DFT results

r²SCAN gives i-MAX Sc$_2$Mo$_4$Al$_3$C$_3$ a plasma energy ħω_p of 2.05 eV, a √⟨v_F²⟩ of 1.96 ×10⁵ m/s, a ρλ of 24.5 ×10⁻¹⁶ Ω m², a minimum plasma frequency of 1.84 eV, a maximum Drude plasma frequency of 2.20 eV and a ρλ product along the best axis of 21.5 ×10⁻¹⁶ Ω m². r²SCAN gives Ru-99 Mossbauer data on Ti$_2$MoRu (P4/mmm) a ruthenium isomer shift referenced to metallic ruthenium of 0.03 mm/s, a Ru Mössbauer quadrupole coupling constant e²qQ of -0.21 mm/s, a V$_{zz}$ at the Ru nucleus of -2.73 ×10²¹ V/m² and a η of the EFG at Ru of 0.00. r²SCAN+rVV10 predicts that CsN2H5S2O6 (P212121) has a m$_{dh}$* of 7.6 m0, an effective density of states at the valence band edge at 300 K of 5.2e+20 per cm³ and an energy spacing of the two uppermost valence bands of 0.00 eV. r²SCAN predicts that CoV$_3$S$_6$ (P6$_3$22) has a ⟨q$_{Bader}$⟩(Co) of 0.89 e, a ⟨q$_{Bader}$⟩(V) of 1.45 e and a ⟨q$_{Bader}$⟩(S) of -0.87 e. r²SCAN gives Sc$_{12}$RuAl$_3$ (P4/mmm) a V$_{zz}$ at the Ru nucleus of 7.95 ×10²¹ V/m², a η of the EFG at Ru of 0.00, an absolute value of the nuclear quadrupole coupling constant of ruthenium of 88.5 MHz and a highest nuclear quadrupole resonance frequency of ruthenium of 26.5 MHz. r²SCAN+rVV10 predicts that K$_4$(CO$_3$)$_2$·3H$_2$O (C2/c) has a V$_{zz}$ at the C nucleus of 3.05 ×10²¹ V/m² and a η of the EFG at C of 0.16. r²SCAN predicts that Sr2AuZn (Amm2) has a C$_{abs}$/V of a small sphere in water (400–700 nm) of 43 μm²/μm³ and a C$_{abs}$/V of a small sphere in water (700–1350 nm) of 5.4 μm²/μm³. r²SCAN+rVV10 predicts that C15H11Br2N3Zn (C2/c) has a closest C–H contact distance of 1.08 Å, a closest C–N contact distance of 1.33 Å, a closest Zn–N contact distance of 2.09 Å and a closest Zn–Br contact distance of 2.42 Å. r²SCAN predicts that FeCo7 (P4/mmm) has a magnetic moment per atom of 2.03 Bohr magnetons per atom. r²SCAN+U gives Mn1 O6 Sr2 W1 (P21/c) a m*$_{DOS}$ (electrons) of 3.5 m0, a conduction band effective density of states N$_c$ at 300 K of 1.7e+20 per cm³, an energy of the next same-spin conduction band above the lowest conduction band of 0.00 eV, a hole effective mass of 6.3 m0, a m$_{dh}$* of 7.1 m0 and an effective density of states at the valence band edge at 300 K of 4.8e+20 per cm³. r²SCAN + SOC predicts that SnReO$_4$Cl (Pmn2$_1$) has a VB spin splitting of 4 meV, a spin splitting of the conduction band of 46 meV and a CB spin-splitting coefficient α of 0.15 eV Å. r²SCAN gives Re4Al11 (P-1) a ⟨q$_{Bader}$⟩(Re) of -4.88 e and a ⟨q$_{Bader}$⟩(Al) of 1.77 e. r²SCAN+U predicts that SrLaCrSnO$_6$ (Pc) has an incompressibility of 173 GPa. r²SCAN gives BaAu4Bi (F-43m) a real relative permittivity (n² − k²) at 633 nm of -1.0 and an imaginary relative permittivity (2nk) at 633 nm of 28. Measurements on LiMnPO4 (Pnma) find a refractive index of 1.669 (lithiophilite, at 589 nm, least principal value) and a refractive index of 1.663 (at 589 nm, least principal value). r²SCAN+U shifted to the HSE06 gap predicts that LiMnPO4 (Pnma) has a n (E ∥ a, λ = 589 nm) of 1.69, a n (E ∥ b, λ = 589 nm) of 1.68 and a refractive index at 589 nm for light polarized along c of 1.69. r²SCAN predicts that RbCr3S5 (C2/m) has a mean Rb Bader volume of 26.4 Å^3, a mean Cr Bader volume of 9.7 Å^3 and a mean S Bader volume of 24.2 Å^3.